Computed values

Formula  Symmetry  System  Method  Computed E<sub>g</sub> [eV]
VNb<sub>8</sub>  C2/m, No. 12  -  optPBE-vdW  0.0
Mg<sub>2</sub>SeI<sub>2</sub>  R-3m, No. 166  -  r²SCAN+rVV10  3.2
SnPb<sub>2</sub>S<sub>2</sub>Se  P-3m1, No. 164  -  HISS  0.5
PtRaBr<sub>6</sub>  R-3m, No. 166  -  DFT-HSE06  2.1
Fe<sub>4</sub>YbGe<sub>2</sub>(100)  P4<sub>2</sub>/mnm, No. 136  film thickness 3.5 Å  DFT-PBEsol  0.0
HfNa<sub>2</sub>I<sub>6</sub>  R-3, No. 148  two-dimensional (2D) nanosheet, N = 2 layers  GW (G0W0 from r²SCAN)  4.8
MgZr2N  R3m  (11-20) surface, 4.9 Å film  DFT-HSE06  0.0
MgSrGe(001)  Pnma, No. 62  film thickness 4.2 Å  HISS  0.7
AgZn4  Immm  (001) surface, 6.8 Å film  DFT (LDA)  0.0
ordered InAs<sub>0.2</sub>Sb<sub>0.8</sub>(010)  Cm, No. 8  film thickness 9.1 Å  HISS+SOC  1.5
CoSrNa<sub>2</sub>O<sub>4</sub>(100)  I-4, No. 82  film thickness 5.7 Å  HISS  3.2
Sn<sub>2</sub>NiAuBa(100)  P4/nmm, No. 129  film thickness 7.0 Å  HISS+SOC  0.0